Simulation summary

La5Ge2C2 (Pbam), (110) surface, ending in Ge over Ge and La by r2SCAN → vacuum work function 3.17 eV
α-AgGaO2 (R-3m), interstitial Ag by r2SCAN with HSE06 band edges → donor level (+1/0) above Ev 1.98 eV, donor level (+1/0) below Ec 0.04 eV